Relaxed structures from a DFT study of CH3 adsorbed on Ru(0001) precovered with 1.9 (MeCp) per nm²

They can include metastable forms and reference structures, such as a clean host or a free molecule. Learned potentials proposed many of the starting structures, and made any amorphous part.

A slab (C19H24Ru100), relaxed in rev-vdW-DF2 with the first 50 atoms held:
143
Lattice="13.5531 0 0 -6.7765 11.7373 0 0 0 22.5" pbc="T T F"
Ru 0 1.565 6
Ru 2.711 1.565 6
Ru 5.421 1.565 6
Ru 8.132 1.565 6
Ru 10.842 1.565 6
Ru -1.355 3.912 6
Ru 1.355 3.912 6
Ru 4.066 3.912 6
Ru 6.777 3.912 6
Ru 9.487 3.912 6
Ru -2.711 6.26 6
Ru 0 6.26 6
Ru 2.711 6.26 6
Ru 5.421 6.26 6
Ru 8.132 6.26 6
Ru -4.066 8.607 6
Ru -1.355 8.607 6
Ru 1.355 8.607 6
Ru 4.066 8.607 6
Ru 6.776 8.607 6
Ru -5.421 10.955 6
Ru -2.711 10.955 6
Ru 0 10.955 6
Ru 2.711 10.955 6
Ru 5.421 10.955 6
Ru 1.355 0.782 8.138
Ru 4.066 0.782 8.138
Ru 6.777 0.782 8.138
Ru 9.487 0.782 8.138
Ru 12.198 0.782 8.138
Ru 0 3.13 8.138
Ru 2.711 3.13 8.138
Ru 5.421 3.13 8.138
Ru 8.132 3.13 8.138
Ru 10.843 3.13 8.138
Ru -1.355 5.477 8.138
Ru 1.355 5.477 8.138
Ru 4.066 5.477 8.138
Ru 6.777 5.477 8.138
Ru 9.487 5.477 8.138
Ru -2.711 7.825 8.138
Ru 0 7.825 8.138
Ru 2.711 7.825 8.138
Ru 5.421 7.825 8.138
Ru 8.132 7.825 8.138
Ru -4.066 10.172 8.138
Ru -1.355 10.172 8.138
Ru 1.355 10.172 8.138
Ru 4.066 10.172 8.138
Ru 6.777 10.172 8.138
Ru -0.002 1.565 10.276
Ru 2.716 1.56 10.28
Ru 5.417 1.566 10.259
Ru 8.132 1.57 10.286
Ru 10.847 1.57 10.28
Ru -1.355 3.913 10.258
Ru 1.349 3.916 10.283
Ru 4.074 3.91 10.28
Ru 6.785 3.92 10.251
Ru 9.494 3.921 10.291
Ru -2.709 6.255 10.263
Ru 0.005 6.257 10.269
Ru 2.71 6.261 10.262
Ru 5.427 6.251 10.284
Ru 8.127 6.261 10.272
Ru -4.076 8.609 10.258
Ru -1.356 8.599 10.283
Ru 1.357 8.609 10.284
Ru 4.064 8.601 10.269
Ru 6.77 8.605 10.279
Ru -5.427 10.955 10.269
Ru -2.716 10.951 10.256
Ru -0.005 10.963 10.284
Ru 2.715 10.956 10.26
Ru 5.423 10.958 10.26
Ru 1.366 0.806 12.318
Ru 9.49 0.805 12.319
Ru 0.022 3.135 12.325
Ru 2.673 3.117 12.317
Ru 8.16 3.142 12.336
Ru 10.839 3.11 12.319
Ru 6.759 5.492 12.333
Ru -2.711 7.842 12.347
Ru 5.463 7.787 12.334
Ru 8.113 7.816 12.324
Ru 0.016 7.854 12.323
Ru -4.072 10.183 12.312
Ru -1.356 10.154 12.32
Ru 1.348 10.15 12.32
Ru 4.043 10.176 12.344
Ru 4.059 0.767 12.437
Ru 6.792 0.77 12.359
Ru 12.208 0.786 12.437
Ru 5.415 3.144 12.38
Ru -1.348 5.47 12.438
Ru 1.385 5.465 12.371
Ru 4.063 5.497 12.365
Ru 9.488 5.463 12.399
Ru 2.693 7.803 12.377
Ru 6.795 10.168 12.394
C 2.713 6.266 14.079
C 6.484 2.205 14.423
C 5.568 9.711 14.44
C 11.467 0.147 14.523
C 12.9 0.246 14.539
C 5.071 0.345 14.506
C 6.494 0.746 14.493
C 4.24 1.52 14.537
C 5.124 2.706 14.489
C 10.062 5.324 14.52
H 1.826 5.743 14.521
H 3.62 5.756 14.5
C -1.469 6.521 14.512
C -3.804 6.732 14.454
H 2.714 7.305 14.505
C -2.564 7.505 14.461
C 4.315 10.46 14.461
C 6.698 10.615 14.537
C -2.013 5.191 14.582
H 7.35 2.799 14.741
H 8.787 7.14 14.775
H 5.631 8.662 14.754
H 10.805 0.912 14.93
H -0.478 6.778 14.896
H -2.018 11.115 14.907
H -0.112 1.088 14.975
H 3.251 1.549 14.996
H 4.876 3.635 15.005
H 9.409 4.604 15.018
H -2.493 8.464 14.981
H 3.434 10.079 14.983
H 11.763 3.09 15.056
H 0.767 10.673 15.058
H -4.773 10.923 15.057
H 8.519 0.423 15.167
H -0.291 4.033 15.214
H -5.336 9.247 15.245
C 7.511 0.008 15.325
C -1.382 4.067 15.362
C -5.632 10.299 15.361
H 7.27 0.087 16.402
H -1.586 4.196 16.443
H -5.83 10.485 16.433

A slab (C19H24Ru100), relaxed in rev-vdW-DF2 with the first 50 atoms held:
143
Lattice="13.5531 0 0 -6.7765 11.7373 0 0 0 22.5" pbc="T T F"
Ru 0 1.565 6
Ru 2.711 1.565 6
Ru 5.421 1.565 6
Ru 8.132 1.565 6
Ru 10.842 1.565 6
Ru -1.355 3.912 6
Ru 1.355 3.912 6
Ru 4.066 3.912 6
Ru 6.777 3.912 6
Ru 9.487 3.912 6
Ru -2.711 6.26 6
Ru 0 6.26 6
Ru 2.711 6.26 6
Ru 5.421 6.26 6
Ru 8.132 6.26 6
Ru -4.066 8.607 6
Ru -1.355 8.607 6
Ru 1.355 8.607 6
Ru 4.066 8.607 6
Ru 6.776 8.607 6
Ru -5.421 10.955 6
Ru -2.711 10.955 6
Ru 0 10.955 6
Ru 2.711 10.955 6
Ru 5.421 10.955 6
Ru 1.355 0.782 8.138
Ru 4.066 0.782 8.138
Ru 6.777 0.782 8.138
Ru 9.487 0.782 8.138
Ru 12.198 0.782 8.138
Ru 0 3.13 8.138
Ru 2.711 3.13 8.138
Ru 5.421 3.13 8.138
Ru 8.132 3.13 8.138
Ru 10.843 3.13 8.138
Ru -1.355 5.477 8.138
Ru 1.355 5.477 8.138
Ru 4.066 5.477 8.138
Ru 6.777 5.477 8.138
Ru 9.487 5.477 8.138
Ru -2.711 7.825 8.138
Ru 0 7.825 8.138
Ru 2.711 7.825 8.138
Ru 5.421 7.825 8.138
Ru 8.132 7.825 8.138
Ru -4.066 10.172 8.138
Ru -1.355 10.172 8.138
Ru 1.355 10.172 8.138
Ru 4.066 10.172 8.138
Ru 6.777 10.172 8.138
Ru 5.417 1.572 10.246
Ru -1.357 3.909 10.238
Ru -0.003 1.559 10.281
Ru 2.71 1.563 10.283
Ru 8.133 1.568 10.288
Ru 10.837 1.565 10.27
Ru 1.357 3.92 10.278
Ru 4.068 3.914 10.273
Ru 6.774 3.918 10.265
Ru 9.486 3.923 10.263
Ru -2.712 6.255 10.271
Ru 0.004 6.257 10.283
Ru 2.712 6.257 10.254
Ru 5.422 6.258 10.287
Ru 8.132 6.258 10.281
Ru -4.069 8.608 10.27
Ru -1.355 8.608 10.279
Ru 1.351 8.614 10.277
Ru 4.069 8.609 10.274
Ru 6.778 8.611 10.271
Ru -5.42 10.948 10.267
Ru 5.426 10.945 10.26
Ru -2.705 10.957 10.273
Ru -0.007 10.955 10.271
Ru 2.704 10.956 10.269
Ru 1.366 0.797 12.317
Ru 9.478 0.793 12.321
Ru 0.042 3.13 12.318
Ru 2.691 3.117 12.325
Ru 8.121 3.131 12.318
Ru 10.833 3.146 12.344
Ru 5.428 3.167 12.329
Ru 6.757 5.478 12.328
Ru -2.724 7.826 12.313
Ru 0.006 7.836 12.312
Ru 5.459 7.801 12.316
Ru 8.131 7.833 12.324
Ru -4.074 10.141 12.317
Ru 1.36 10.148 12.325
Ru 4.065 0.783 12.376
Ru 6.787 0.784 12.365
Ru 12.204 0.786 12.356
Ru -1.332 5.487 12.391
Ru 1.396 5.485 12.371
Ru 4.073 5.469 12.381
Ru 9.469 5.497 12.449
Ru 2.7 7.81 12.366
Ru 4.069 10.148 12.358
Ru -1.353 10.14 12.471
Ru 6.784 10.166 12.467
C 2.734 6.265 14.065
C 5.497 1.171 14.419
C -1.525 4.421 14.441
C 4.422 11.71 14.407
C 4.307 0.334 14.487
C 6.683 0.329 14.473
C 12.534 0.53 14.481
C 10.795 3.623 14.453
H 3.633 5.748 14.499
C -1.861 5.823 14.497
H 1.839 5.754 14.509
C -3.339 5.914 14.542
H 2.734 7.31 14.482
C 4.499 10.254 14.472
C -0.575 10.671 14.543
C 9.672 4.584 14.551
C 5.934 9.901 14.587
C -2.011 10.666 14.589
C 6.689 11.124 14.557
H 10.298 0.527 14.701
H 5.496 2.221 14.729
H 7.951 3.277 14.815
H -0.563 4.025 14.781
H 7.594 0.649 14.983
H 3.412 0.673 15.017
H -0.793 1.487 14.955
H 10.751 2.697 15.036
H -1.212 6.573 14.951
H -3.862 6.761 14.989
H 5.836 7.763 14.967
H -3.85 9.573 14.984
H 3.742 9.678 15.012
H 0.029 9.868 14.973
H -5.868 11.215 14.997
C 8.399 4.195 15.25
H 7.638 4.988 15.194
H 7.433 8.483 15.256
H -2.36 8.657 15.309
C 6.352 8.667 15.34
C -2.815 9.657 15.363
H 8.611 3.976 16.314
H 6.094 8.78 16.411
H -2.867 9.959 16.427

A slab (C19H24Ru100), relaxed in rev-vdW-DF2 with the first 50 atoms held:
143
Lattice="13.5531 0 0 -6.7765 11.7373 0 0 0 22.5" pbc="T T F"
Ru 0 1.565 6
Ru 2.711 1.565 6
Ru 5.421 1.565 6
Ru 8.132 1.565 6
Ru 10.842 1.565 6
Ru -1.355 3.912 6
Ru 1.355 3.912 6
Ru 4.066 3.912 6
Ru 6.777 3.912 6
Ru 9.487 3.912 6
Ru -2.711 6.26 6
Ru 0 6.26 6
Ru 2.711 6.26 6
Ru 5.421 6.26 6
Ru 8.132 6.26 6
Ru -4.066 8.607 6
Ru -1.355 8.607 6
Ru 1.355 8.607 6
Ru 4.066 8.607 6
Ru 6.776 8.607 6
Ru -5.421 10.955 6
Ru -2.711 10.955 6
Ru 0 10.955 6
Ru 2.711 10.955 6
Ru 5.421 10.955 6
Ru 1.355 0.782 8.138
Ru 4.066 0.782 8.138
Ru 6.777 0.782 8.138
Ru 9.487 0.782 8.138
Ru 12.198 0.782 8.138
Ru 0 3.13 8.138
Ru 2.711 3.13 8.138
Ru 5.421 3.13 8.138
Ru 8.132 3.13 8.138
Ru 10.843 3.13 8.138
Ru -1.355 5.477 8.138
Ru 1.355 5.477 8.138
Ru 4.066 5.477 8.138
Ru 6.777 5.477 8.138
Ru 9.487 5.477 8.138
Ru -2.711 7.825 8.138
Ru 0 7.825 8.138
Ru 2.711 7.825 8.138
Ru 5.421 7.825 8.138
Ru 8.132 7.825 8.138
Ru -4.066 10.172 8.138
Ru -1.355 10.172 8.138
Ru 1.355 10.172 8.138
Ru 4.066 10.172 8.138
Ru 6.777 10.172 8.138
Ru 10.847 1.56 10.238
Ru 0.006 1.57 10.278
Ru 2.716 1.567 10.265
Ru 5.42 1.566 10.268
Ru 8.134 1.566 10.269
Ru -1.361 3.915 10.281
Ru 1.363 3.91 10.262
Ru 4.064 3.911 10.271
Ru 6.777 3.91 10.278
Ru 9.476 3.911 10.268
Ru 2.708 6.246 10.266
Ru -2.72 6.259 10.278
Ru -0.003 6.268 10.268
Ru 5.415 6.261 10.281
Ru 8.131 6.261 10.26
Ru -4.066 8.617 10.259
Ru -1.359 8.617 10.275
Ru 1.341 8.6 10.267
Ru 4.078 8.607 10.278
Ru 6.773 8.609 10.274
Ru -5.421 10.952 10.293
Ru -2.712 10.952 10.264
Ru -0.007 10.96 10.281
Ru 2.717 10.961 10.279
Ru 5.428 10.954 10.267
Ru 12.227 0.749 12.322
Ru 1.361 0.751 12.321
Ru 4.093 0.794 12.322
Ru 6.741 0.808 12.326
Ru 5.415 3.121 12.323
Ru -1.392 5.483 12.309
Ru 4.102 5.488 12.319
Ru 6.756 5.494 12.324
Ru 9.455 5.498 12.316
Ru 2.733 7.846 12.342
Ru 5.464 7.802 12.335
Ru 8.111 7.824 12.323
Ru -4.095 10.178 12.322
Ru 1.394 10.161 12.317
Ru 6.775 10.173 12.339
Ru 9.481 0.788 12.371
Ru 0.007 3.119 12.353
Ru 10.824 3.135 12.353
Ru 1.386 5.475 12.368
Ru -2.725 7.815 12.419
Ru -0.022 7.837 12.362
Ru 4.065 10.134 12.358
Ru 2.728 3.122 12.453
Ru 8.107 3.148 12.457
Ru -1.362 10.191 12.454
C 2.803 9.336 14.067
C 10.433 1.668 14.411
C 0.308 4.453 14.418
C 9.092 1.119 14.476
C 8.168 2.27 14.548
C 1.856 2.7 14.541
C 0.414 3.008 14.475
C 10.365 3.126 14.467
C 1.635 5.044 14.485
C -1.841 7.499 14.491
C -0.499 8.122 14.461
H 2.815 8.29 14.478
C -2.845 8.526 14.542
C -0.754 9.58 14.543
H 1.911 9.84 14.498
H 3.705 9.836 14.51
C 8.93 3.486 14.573
C 2.604 3.925 14.587
C -2.163 9.836 14.6
H 11.316 1.101 14.725
H -0.593 4.992 14.72
H 9.01 5.635 14.92
H -2.022 6.494 14.875
H 8.879 0.18 14.991
H 2.232 1.762 14.953
H 7.169 2.191 14.984
H -0.327 2.381 14.973
H 11.114 3.698 15.023
H 4.454 4.981 15.028
H 1.817 5.982 15.016
H -3.843 8.382 14.959
H -0.039 10.281 14.975
H 0.312 7.683 15.055
H -3.82 11.159 15.066
H 4.564 0.189 15.169
H 4.547 3.216 15.232
H 7.422 4.904 15.222
C 8.505 4.73 15.307
C 3.889 4.09 15.355
C -2.768 10.993 15.352
H 3.663 4.211 16.432
H 8.768 4.636 16.378
H -2.743 10.781 16.439

A slab (C19H24Ru100), relaxed in rev-vdW-DF2 with the first 50 atoms held:
143
Lattice="13.5531 0 0 -6.7765 11.7373 0 0 0 22.5" pbc="T T F"
Ru 0 1.565 6
Ru 2.711 1.565 6
Ru 5.421 1.565 6
Ru 8.132 1.565 6
Ru 10.842 1.565 6
Ru -1.355 3.912 6
Ru 1.355 3.912 6
Ru 4.066 3.912 6
Ru 6.777 3.912 6
Ru 9.487 3.912 6
Ru -2.711 6.26 6
Ru 0 6.26 6
Ru 2.711 6.26 6
Ru 5.421 6.26 6
Ru 8.132 6.26 6
Ru -4.066 8.607 6
Ru -1.355 8.607 6
Ru 1.355 8.607 6
Ru 4.066 8.607 6
Ru 6.776 8.607 6
Ru -5.421 10.955 6
Ru -2.711 10.955 6
Ru 0 10.955 6
Ru 2.711 10.955 6
Ru 5.421 10.955 6
Ru 1.355 0.782 8.138
Ru 4.066 0.782 8.138
Ru 6.777 0.782 8.138
Ru 9.487 0.782 8.138
Ru 12.198 0.782 8.138
Ru 0 3.13 8.138
Ru 2.711 3.13 8.138
Ru 5.421 3.13 8.138
Ru 8.132 3.13 8.138
Ru 10.843 3.13 8.138
Ru -1.355 5.477 8.138
Ru 1.355 5.477 8.138
Ru 4.066 5.477 8.138
Ru 6.777 5.477 8.138
Ru 9.487 5.477 8.138
Ru -2.711 7.825 8.138
Ru 0 7.825 8.138
Ru 2.711 7.825 8.138
Ru 5.421 7.825 8.138
Ru 8.132 7.825 8.138
Ru -4.066 10.172 8.138
Ru -1.355 10.172 8.138
Ru 1.355 10.172 8.138
Ru 4.066 10.172 8.138
Ru 6.777 10.172 8.138
Ru 10.843 1.565 10.239
Ru 0.003 1.567 10.277
Ru 2.715 1.567 10.267
Ru 5.418 1.573 10.265
Ru 8.136 1.571 10.277
Ru -1.356 3.917 10.272
Ru 1.364 3.91 10.262
Ru 4.068 3.905 10.268
Ru 6.778 3.904 10.291
Ru 9.47 3.913 10.269
Ru -2.72 6.269 10.289
Ru -0.003 6.27 10.274
Ru 2.707 6.256 10.268
Ru 5.413 6.258 10.282
Ru 8.133 6.261 10.27
Ru -4.067 8.616 10.259
Ru -1.358 8.607 10.259
Ru 1.356 8.609 10.266
Ru 4.061 8.611 10.27
Ru 6.776 8.611 10.271
Ru -5.419 10.949 10.291
Ru -2.713 10.946 10.279
Ru 5.418 10.945 10.273
Ru 0.004 10.956 10.272
Ru 2.714 10.953 10.289
Ru 1.372 0.743 12.322
Ru 12.213 0.743 12.323
Ru 4.077 0.792 12.323
Ru 6.748 0.814 12.317
Ru 0.003 3.114 12.349
Ru 5.41 3.11 12.33
Ru 10.826 3.13 12.34
Ru -1.388 5.473 12.311
Ru 4.066 5.474 12.312
Ru 6.753 5.501 12.346
Ru 9.504 5.483 12.326
Ru 2.73 7.83 12.326
Ru 1.394 10.148 12.334
Ru 4.068 10.129 12.334
Ru -4.11 10.181 12.337
Ru 6.767 10.207 12.336
Ru 9.486 0.749 12.384
Ru 1.388 5.471 12.365
Ru -2.71 7.821 12.419
Ru -0.004 7.818 12.382
Ru 5.43 7.827 12.359
Ru 8.094 7.808 12.357
Ru -1.357 10.205 12.357
Ru 2.727 3.12 12.457
Ru 8.119 3.127 12.474
C 6.74 7.104 14.057
C 10.388 1.416 14.414
C 10.445 2.885 14.446
C 0.288 4.436 14.416
C -0.259 9.251 14.426
C 9.011 0.988 14.496
C 1.836 2.679 14.54
C 0.397 2.99 14.47
C 1.619 5.023 14.483
H 6.683 6.061 14.458
H 5.839 7.639 14.467
H 7.629 7.588 14.534
C -2.013 7.689 14.53
C -0.539 7.83 14.492
C -2.58 9.014 14.483
C -1.501 10.016 14.491
C 8.182 2.212 14.563
C 9.049 3.355 14.582
C 2.586 3.903 14.588
H 11.225 0.784 14.735
H -0.619 4.975 14.709
H 0.702 9.675 14.744
H -3.583 9.254 14.849
H 2.207 1.737 14.948
H 9.139 5.521 14.871
H 8.708 0.049 14.961
H 7.192 2.226 15.023
H -0.346 2.355 14.954
H 11.227 3.388 15.026
H 4.422 4.972 15.028
H 1.818 5.962 15.006
H -2.508 6.852 15.024
H 0.12 7.149 15.032
H 4.245 0.097 15.056
H 6.017 0.198 15.156
H 4.537 3.206 15.226
C -1.62 11.269 15.32
C 3.871 4.073 15.355
C 8.76 4.605 15.364
H 7.683 4.732 15.53
H 3.648 4.19 16.434
H 9.253 4.537 16.352
H -1.668 11.022 16.398
